Computed values

1. (001)-oriented polar orthorhombic Hf0.5Zr0.5O2 (space group Pca2_1) between short-circuited (110)-oriented molybdenum electrodes, 8 cation planes thick, ordered alloy, bcc Mo strained to fit the film, abrupt single-domain model, polarization counted from cubic fluorite, with Zn in place of all the outermost cations and 1 O removed for each outermost cation at its top interface, polarized toward the top interface: r2SCAN+rVV10 (remark: not checked against measurements; the film became distorted at an interface) out-of-plane electric field in the film (negative if it opposes the polarization) 0.3 MV/cm
2. (001)-oriented polar orthorhombic Hf0.5Zr0.5O2 (space group Pca2_1) between short-circuited (110)-oriented gold electrodes, t_FE = 8 cation layers, ordered alloy, Au (FCC) strained to match the FE, single domain, abrupt metal/FE interfaces, P = 0 for cubic fluorite: TASK on r2SCAN+rVV10 geometries (remark: not checked against measurements; the electrode is strained by up to 6.0%; an electrode reconstructed) out-of-plane electric field in the film (negative if it opposes the polarization) 0.4 MV/cm
3. FE PbZr0.5Ti0.5O3 (tetragonal, P4mm, (001) orientation) between the Ni-terminated faces of two NiAl(001) electrodes shorted together, 17 cation planes thick, ending in PbO, ordered alloy, CsCl-type NiAl strained to fit the film, abrupt single-domain model: LDA on r2SCAN+rVV10 geometries (remark: not checked against measurements) out-of-plane electric field in the film (negative if it opposes the polarization) -2.1 MV/cm
4. (001)-oriented polar orthorhombic Hf0.5Zr0.5O2 film (space group Pca2_1) between two short-circuited NbN(110) electrodes, d = 8 cation planes, ordered cation sublattice, B1-phase NbN strained to be commensurate with the film, one domain, abrupt junctions, P referred to the cubic fluorite parent phase: PBEsol on r2SCAN+rVV10 geometries (remark: not checked against measurements) out-of-plane electric field in the film (negative if it opposes the polarization) -8.0 MV/cm
5. shorted capacitor of polar (Pca21) Hf0.5Zr0.5O2 (001) on Ti-ended TiN(111) and under Ta(110), 8 cation planes thick, ordered alloy, rock-salt TiN and bcc Ta strained to fit the film, abrupt single-domain model, polarization counted from cubic fluorite, polarized away from the top interface: r2SCAN+rVV10 (remark: not checked against measurements; the film became distorted at an interface) out-of-plane electric field in the film (negative if it opposes the polarization) -3.7 MV/cm
6. tetragonal P42/nmc Hf0.5Zr0.5O2 (100) film sandwiched between Ni(001) electrodes under short-circuit conditions, 8 cation planes thick, ordered alloy, clamped to the polar phase's lattice, pseudocubic indices, fourfold axis in the plane along the polar phase's long axis, fcc Ni strained to fit the film, abrupt single-domain model: LDA on r2SCAN+rVV10 geometries (remark: not checked against measurements) out-of-plane electric field in the film (magnitude) 0.0 MV/cm
7. a shorted capacitor of polar (Pca21) Hf0.5Zr0.5O2 (001) between W(110) electrodes, 8 cation planes thick, ordered alloy, bcc W strained to fit the film, abrupt single-domain model, polarization counted from cubic fluorite, with Nb in place of all the outermost cations and 1/2 O added for each outermost cation at its top interface, polarized toward the top interface: r2SCAN+rVV10 (remark: not checked against measurements) out-of-plane electric field in the film (negative if it opposes the polarization) 0.6 MV/cm
8. (001)-oriented polar orthorhombic ZrO2 (space group Pca2_1) between short-circuited (111)-oriented silver electrodes, 8-cation-layer monodomain film, abrupt interfaces, face-centered cubic silver strained to match, cubic fluorite as the polarization reference: r2SCAN+rVV10 (remark: not checked against measurements; the electrode is strained by up to 5.3%) out-of-plane electric field in the film (negative if it opposes the polarization) 0.1 MV/cm
9. w-Al0.67Sc0.33N(0001) capacitor (Mo(110) electrodes, shorted, V = 0), 8 cation planes thick, ordered alloy with zigzag chains of the rarer cation, bcc Mo strained to fit the film, abrupt single-domain model, with Al in place of the metal of the electrode's first plane at its top interface, polarized toward the top interface: TASK on r2SCAN+rVV10 geometries (remark: not checked against measurements; an electrode reconstructed) out-of-plane electric field in the film (negative if it opposes the polarization) 2.2 MV/cm
10. shorted PbZr0.5Ti0.5O3-based FeCAP (P4mm phase, (001) orientation) with Pd(001) electrodes, film thickness 17 cation planes ending in (Zr,Ti)O2, alloy treated as ordered, fcc Pd matched to the film, single-domain model with abrupt interfaces: TASK on r2SCAN+rVV10 geometries (remark: not checked against measurements; sensitive to spin) out-of-plane electric field in the film (negative if it opposes the polarization) -4.1 MV/cm
11. shorted capacitor of tetragonal (P42/nmc) ZrO2 (100) between O-ended RuO2(100) electrodes, 8 cation planes thick, clamped to the polar phase's lattice, pseudocubic indices, fourfold axis in the plane along the polar phase's long axis, rutile RuO2 strained to fit the film, single domain: PBEsol on r2SCAN+rVV10 geometries (remark: not checked against measurements; an electrode reconstructed; an interface reacted; sensitive to spin) out-of-plane electric field in the film (magnitude) 0.1 MV/cm
12. short-circuited TiN(111)/Al0.86B0.14N(0001)/TiN(111) capacitor with a wurtzite film and N-terminated electrodes, 8 cation monolayers, zigzag-chain minority-cation order, rs-TiN epitaxially strained to the film, single-domain state: TASK on r2SCAN+rVV10 geometries (remark: not checked against measurements; an electrode reconstructed; an interface reacted) out-of-plane electric field in the film (negative if it opposes the polarization) 0.2 MV/cm